vacuum-separated Hf<sub>0.5</sub>Zr<sub>0.5</sub>O<sub>2</sub> (011) slab containing 8 cation planes and constructed from the non-centrosymmetric orthorhombic structure (space group Pca2_1), polarization along the c axis, alternating Hf/Zr layers, coverage of 4 H<sub>2</sub>O per 37 Å² on each surface by LDA on r²SCAN+rVV10 geometries (remark: not checked against measurements; includes the effect of the field from its faces' net charge) → slab energy in excess of the bulk crystal and free H<sub>2</sub>O at 0 K, divided by the total area of both surfaces -0.840 J m⁻², total energy referenced to the bulk monoclinic (P21/c) crystal and isolated H<sub>2</sub>O molecules at T = 0 K -202.5 meV per cation
a free-standing (011) film of 8 cation layers cut from polar orthorhombic (Pca21) ZrO2, polar axis c, 1×2 cell, with 3 × (F⁻ added on the positive face and O replaced by F on the negative face) per 76 Å² cell by r²SCAN on r²SCAN+rVV10 geometries (remark: not checked against measurements; includes the effect of the field from its faces' net charge; it may have no barrier to the lower form; only metastable) → slab excess energy over the bulk crystal and isolated HF and H<sub>2</sub>O at 0 K, divided by the combined area of both faces 0.650 J m⁻², formation energy relative to bulk monoclinic P21/c and gas-phase HF and H<sub>2</sub>O at 0 K 241.9 meV per cation
vacuum-separated HfO<sub>2</sub> (001) slab containing 2 cation planes and constructed from the non-centrosymmetric orthorhombic structure (space group Pca2_1), polar axis along c, F⁻ added to the positive face and F substituted for O on the negative face, 1 of each per 26 Å² cell, face polarity as cut by HSE06 on r²SCAN+rVV10 geometries (remark: not checked against measurements; the film left that phase as it relaxed, and what it became depends on the search) → slab excess energy over the bulk crystal and isolated HF and H<sub>2</sub>O at 0 K, divided by the combined area of both faces 0.817 J m⁻², formation energy relative to bulk monoclinic P21/c and gas-phase HF and H<sub>2</sub>O at 0 K 740.8 meV per cation, E<sub>vac</sub>(P+ face) − E<sub>vac</sub>(P− face) 1.05 eV